Simulation summary

amorphous SiO2 with 4.1 OH per nm², etch step (*O)3SiF + NH3(g) → (*O)2SiF(NH2) + *OH (NH3 breaking the Si-O back bond), at the Si that starts bonded to F at 1.58, O at 1.60, O at 1.61 and O at 1.63 Å, whose 1.61 Å bond breaks, 1.45 nm² cell
functional: HSE06-D3(BJ)//r2SCAN+rVV10
remark: r2SCAN+rVV10 missed its lab check on barriers; a higher saddle may lie on the way; one patch of a glass that a learned potential made; one site of one small amorphous model; the reference surface relaxed to a lower form; the surface is metastable, as it has a lower form
activation barrier (from the adsorbed state): 1.08 eV
transition-state energy (relative to the separated reactants): 0.41 eV
reverse barrier: 1.16 eV